gas-phase reaction TiCl2(NH2)2 → TiCl(NH2)2 + Cl by a collision-limit estimate on CCSD(T)//PBE0-D3(BJ) (remark: not checked against measurements) → log10 of the upper-bound first-order rate constant (s⁻¹) in the high-pressure limit at 200 °C -28.7, log10 of the upper-bound first-order rate constant (s⁻¹) in the high-pressure limit at 300 °C -20.7, log10 of the upper-bound first-order rate constant (s⁻¹) in the high-pressure limit at 400 °C -15.2